Computed values

- TiPdNi2Ge2 (space group P4mm), Ga substituting for Ge (next to 4 Ni, 4 Pd and 1 Ti), 1 in 8: PET-OMat-S (machine-learned potential) substitution energy 0.06 eV
- La3Rh2 (space group R-3), Zr substituting for La (4-fold site), 1 in 18: SevenNet-l3i5 (machine-learned potential) substitution energy 0.57 eV
- rhombohedral BiTlNaCs (space group R3m), selenium substituting for bismuth, substitution level 1/8: SCAN+rVV10 (remark: doubtful: it includes the strain energy of another functional's geometry) substitution energy -1.66 eV
- trigonal Ga4In2As3Sb3 (space group P31m), tin substituting for arsenic, substitution level 1/9: SCAN+rVV10 (remark: doubtful: it includes the strain energy of another functional's geometry) substitution energy 1.12 eV
- tetragonal Ir4Sc2Mg2B (space group I4/mmm), carbon substituting for boron, substitution level 1/4: PBEsol substitution energy 1.38 eV
- trigonal Hf3Sc2N4 (space group P-3m1), lead substituting for hafnium (3-fold site), substitution level 1/12: PET-MAD-S 1.6 (machine-learned potential) substitution energy 3.13 eV
- monoclinic ordered Hg0.5Zn0.5S0.75Se0.25 (space group Cm), iodine substituting for selenium, substitution level 1/4: r2SCAN+rVV10 (remark: doubtful: it includes the strain energy of another functional's geometry) substitution energy 1.03 eV
- cubic Bi2Ni3Se2 (space group I213), tellurium substituting for selenium, substitution level 1/8: HSE06 (remark: doubtful: it includes the strain energy of another functional's geometry) substitution energy 0.65 eV
- trigonal In3Ni2 (space group P-3m1), sodium substituting for indium (11-fold site), substitution level 1/27: SevenNet-l3i5 (machine-learned potential) substitution energy 0.61 eV
- tetragonal BiPd6Zr (space group P4/mmm), lead substituting for bismuth, substitution level 1/4: r2SCAN substitution energy -0.51 eV
- monoclinic AlIn2As3 (space group Cm), cadmium substituting for aluminum, substitution level 1/5: LDA (remark: doubtful: it includes the strain energy of another functional's geometry) substitution energy 1.31 eV
- orthorhombic ordered In0.5Ga0.5BP2 (space group Amm2), lead substituting for indium, substitution level 1/4: PBEsol substitution energy 1.73 eV